PET-MAD (a learned potential) predicts that the O jump along the O–Si(4+)–O linkage around site 113 (∠Si–O–Si = 148° and 147°) in amorphous SiO2 with one oxygen vacancy has a ΔE of the hop of -0.342 eV and a migration energy barrier of 1.45 eV.
PET-MAD (a learned potential) predicts that boron diffusion via O-Si⁴⁺-O around site 79 in amorphous SiO2 model A (Si-O-Si bond angles of 137° and 138°) has a ΔE of the hop of 0.700 eV and a migration energy barrier of 2.45 eV.
PET-MAD (a learned potential) predicts that Al hopping along Si⁰-Si²⁺-O at a rough Si(001)/SiO2 interface (entry 8: Si-Si 2.30 Å, Si-O-Si 132°) at -1.5% strain with charge +2 has a ΔE of the hop of -0.851 eV and a migration energy barrier of 1.35 eV.
PET-MAD (a learned potential) gives the interfacial Si hop via Si⁰-Si²⁺-O in +3.0%-strained Si(110)/SiO2 (model D, entry #25, 2.35 Å Si-Si bond, 134° Si-O-Si angle) a ΔE of the hop of -0.581 eV and a migration energy barrier of 0.317 eV.
PET-MAD (a learned potential) predicts that O hopping along Sn(for Si⁰)-Si²⁺-CH2(for O) at a Si(001)/SiO2 interface, model A (entry 10: Si-Si 2.37 Å, Si-O-Si 138°) at +2.0% strain has a ΔE of the hop of 0.881 eV and a migration energy barrier of 3.22 eV.
r2SCAN (VASP, on a learned potential's structure) gives C migration along the Si⁰–Si²⁺–NH path (NH replacing O) at the Si(001)/SiO2 interface (model A, entry 47, Si–Si = 2.36 Å, Si–O–Si = 147°) a ΔE of the hop of 1.47 eV and a migration energy barrier of 2.63 eV.
PET-MAD (a learned potential) gives Li migration in the +1 charge state along the Si⁰-Si²⁺-O path at the Si(001)/SiO2 interface under +1.0% strain (model B, entry 30, Si-Si bond length 2.37 Å, Si-O-Si bond angle 143°) a ΔE of the hop of -1.31 eV and a migration energy barrier of 0.0160 eV.
hybrid DFT (HSE06) predicts that Si(110)–SiO2 interface model C with S migrating via Si³⁺–O–Pt_Si (substitutional Pt at the Si⁴⁺ position, crossing no. 12, θ(Si–O–Si) = 136°, ε = -0.1%) has a ΔE of the hop of -2.77 eV and a migration energy barrier of 0.558 eV.